Computed values

[r²SCAN] Al3ZnC3 (space group R3m), (11-20) surface, 8.4 Å film: density of electronic states g(E) within roughly 0.2 eV on either side of the Fermi level = 0.375 states/eV per atom
[r²SCAN] InAgSe2 (space group P4/nmm): density of electronic states g(E) within roughly 0.2 eV on either side of the Fermi level = 0.268 states/eV per atom
[GGA-PBEsol] GaNi2Sb (space group Pmn2_1), (1 0 0) surface, 5.4 Å film: density of electronic states g(E) within roughly 0.2 eV on either side of the Fermi level = 0.661 states/eV per atom
[GGA-PBE] PdSi (space group P4/nmm), (001) surface, 15.1 Å film (remark: doubtful): density of electronic states g(E) within roughly 0.2 eV on either side of the Fermi level = 0.219 states/eV per atom
[PW91] Li (space group Fm-3m), (001) surface, 17.2 Å film: density of electronic states g(E) within roughly 0.2 eV on either side of the Fermi level = 0.514 states/eV per atom
[AM05] NiCoW2 (space group Pmmm): density of electronic states g(E) within roughly 0.2 eV on either side of the Fermi level = 0.681 states/eV per atom, Fermi velocity averaged over the Fermi surface = 3.875 10⁵ m/s
[GGA-PBEsol] CuAu2Pt3, (100)-oriented slab, about 9 Å thick (on the ordered crystal's own axes) (remark: doubtful): density of electronic states g(E) within roughly 0.2 eV on either side of the Fermi level = 0.713 states/eV per atom
[DFT-LDA] ZrTe2 (space group P-3m1), 2D form, 2 layers: density of electronic states g(E) within roughly 0.2 eV on either side of the Fermi level = 0.329 states/eV per atom
[PW91] Ir2P, (111)-oriented slab, about 10 Å thick: density of electronic states g(E) within roughly 0.2 eV on either side of the Fermi level = 0.338 states/eV per atom
[GGA-PBE] Pb2W (space group P6_222), (11-20) surface, 10.2 Å film: density of electronic states g(E) within roughly 0.2 eV on either side of the Fermi level = 0.746 states/eV per atom
[r²SCAN] TiAg (space group P4/nmm), (110) surface, 6.0 Å film: density of electronic states g(E) within roughly 0.2 eV on either side of the Fermi level = 1.112 states/eV per atom
[PBE+D3(BJ)] NbSeTe (space group P6_3mc), 2D form, 5 layers: density of electronic states g(E) within roughly 0.2 eV on either side of the Fermi level = 1.006 states/eV per atom
[r²SCAN+rVV10] Mo2WNb2 (space group R-3m): density of electronic states g(E) within roughly 0.2 eV on either side of the Fermi level = 0.492 states/eV per atom
[GGA-PBEsol] rock-salt ZrN (space group Fm-3m): density of electronic states g(E) within roughly 0.2 eV on either side of the Fermi level = 0.334 states/eV per atom, Fermi velocity averaged over the Fermi surface = 10.20 10⁵ m/s
[r²SCAN] costibite CoSbS (space group Pmn21), (100) surface, 8.9 Å film: density of electronic states g(E) within roughly 0.2 eV on either side of the Fermi level = 0.522 states/eV per atom
[DFT-LDA] Ti2CSi (space group Imm2), (1 0 0) surface, 7.3 Å film: density of electronic states g(E) within roughly 0.2 eV on either side of the Fermi level = 0.971 states/eV per atom
[GGA-PBEsol] TiGeSi (space group Fdd2), (010) surface, 4.3 Å film: density of electronic states g(E) within roughly 0.2 eV on either side of the Fermi level = 0.757 states/eV per atom
[DFT-LDA] CdI2-type FeBr2, 2D form, 4 layers: density of electronic states g(E) within roughly 0.2 eV on either side of the Fermi level = 1.265 states/eV per atom, near-EF spin polarization = -100 %, largest single-site spin moment (m_max) = 3.328 Bohr magnetons
[GGA-PBE] Sn2Co (space group I4/mcm), (1 0 1) surface, 10.4 Å film: density of electronic states g(E) within roughly 0.2 eV on either side of the Fermi level = 0.797 states/eV per atom
[GGA-PBE] rocksalt NdO (remark: doubtful): density of electronic states g(E) within roughly 0.2 eV on either side of the Fermi level = 1.351 states/eV per atom, near-EF spin polarization = 80.63 %
[GGA-PBEsol] FeB-type ZrGe (remark: doubtful): density of electronic states g(E) within roughly 0.2 eV on either side of the Fermi level = 0.230 states/eV per atom
[GGA-PBE] Ag, (1 1 1) surface, 7.2 Å film (remark: doubtful): density of electronic states g(E) within roughly 0.2 eV on either side of the Fermi level = 0.307 states/eV per atom
[GGA-PBEsol] Al3Ni2Co (space group P2_1/m), (0 1 0) surface, 8.0 Å film: density of electronic states g(E) within roughly 0.2 eV on either side of the Fermi level = 0.536 states/eV per atom
[r²SCAN] AuSb2 (space group Pa-3), (0 0 1) surface, 6.8 Å film: density of electronic states g(E) within roughly 0.2 eV on either side of the Fermi level = 0.613 states/eV per atom